Calculated properties

formula; space group; system; functional; remark; calculated bandgap [eV]; experimental value
Sr2Ni2SnSi3; Cm; +1.5% uniaxial strain along [100]; optB86b-vdW; -; 0.00; -
CuAu-type CuInS2; -; biaxially strained by +1.6% in the (001) plane; PBE0; -; 1.25; unstrained CuInS2 (chalcopyrite, I-42d): band gap = 1.5 eV
C4H8N10O8; P-1, #2; at p = 1 GPa; HSE06+D3(BJ); doubtful: the cell isn't fully relaxed; 3.82; -
CuSnSb2; I-42d, #122; biaxially strained by -1.5% in the (001) plane; hybrid DFT (HSE06); -; 0.00; -